hexagonal Cs2 K1 Sb1 in P6_3/mmc, #194 by r²SCAN+rVV10 → avg. Bader vol. (Cs) 45.1 Å3, avg. Bader vol. (K) 27.3 Å3, avg. Bader vol. (Sb) 73.7 Å3
tetragonal Cu2 Fe1 Zn1 in P4mm, #99 by DFT (r2SCAN) → avg. Bader vol. (Fe) 11.9 Å3, avg. Bader vol. (Cu) 12.0 Å3, avg. Bader vol. (Zn) 12.3 Å3
tetragonal As2 Pd4 Sb1 Sr1 in P4/mmm, #123 by DFT (r2SCAN) → avg. Bader vol. (Sr) 18.0 Å3, avg. Bader vol. (Pd) 19.7 Å3, avg. Bader vol. (Sb) 19.2 Å3, avg. Bader vol. (As) 20.9 Å3
antiperovskite Na3OI by DFT (r2SCAN) → avg. Bader vol. (Na) 9.4 Å3, avg. Bader vol. (O) 22.7 Å3, avg. Bader vol. (I) 50.9 Å3
tetragonal Co2 Ge1 Mn1 in P4/mmm, #123 by DFT (r2SCAN) → avg. Bader vol. (Co) 11.6 Å3, avg. Bader vol. (Mn) 10.2 Å3, avg. Bader vol. (Ge) 13.1 Å3
MgTi2Pd9 in P4/mmm by DFT (r2SCAN) → avg. Bader vol. (Mg) 5.5 Å3, avg. Bader vol. (Ti) 9.5 Å3, avg. Bader vol. (Pd) 17.2 Å3
monoclinic Ag2 F6 Mg1 Pb1 in P2_1/c, #14 by DFT (r2SCAN) → avg. Bader vol. (Ag) 18.9 Å3, avg. Bader vol. (Pb) 20.3 Å3, avg. Bader vol. (Mg) 4.5 Å3, avg. Bader vol. (F) 13.7 Å3
orthorhombic C1 P1 Ru2 Sm1 in Cmcm, #63 by DFT (r2SCAN) → avg. Bader vol. (Sm) 16.3 Å3, avg. Bader vol. (Ru) 15.6 Å3, avg. Bader vol. (C) 11.6 Å3, avg. Bader vol. (P) 15.4 Å3